Simulation summary

- amorphous HfO2 with 6.7 OH per nm², diethylzinc adsorbed, 1.19 nm² cell: transition-state theory on HSE06-D3(BJ)//r2SCAN+rVV10 (remark: not checked against measurements; one patch of a glass that a learned potential made) activation energy of non-dissociative desorption at 250 °C (Arrhenius) 1.07 eV, log10 of the molecular desorption rate constant in s⁻¹ at 150 °C 4.4, log10 of the molecular desorption rate constant in s⁻¹ at 250 °C 6.9, log10 of the molecular desorption rate constant in s⁻¹ at 350 °C 8.5, log10 of the molecular desorption rate constant in s⁻¹ at 450 °C 9.7